## surface reaction TiHF3* → TiF3* + H* on the Al-terminated γ-TiAl(110) surface
rev-vdW-DF2 results
remark: the saddle is mainly another motion than the bond's breaking
stretched Ti-H bond length in the TS geometry (bond breaking): 2.35 Å
ν_imag of the transition state (magnitude, slab frozen): 65 1/cm
net QTAIM charge on the adsorbate in the transition state: -1.82 e
ZPE difference between transition state and initial state: -0.02 eV

## reaction TiH(CH3)Cl2* + H* → Ti(CH3)Cl2* + H2* on Al-terminated Al3Ti(110)
rev-vdW-DF2 results
remark: the saddle is only one stage's, and another may be higher; DFT didn't follow the whole path
stretched Ti-H bond length in the TS geometry (bond breaking): 1.75 Å
forming H–H bond length in the transition state: 1.20 Å
ν_imag of the transition state (magnitude, slab frozen): 654 1/cm
net QTAIM charge on the adsorbate in the transition state: -1.69 e
ZPE difference between transition state and initial state: -0.05 eV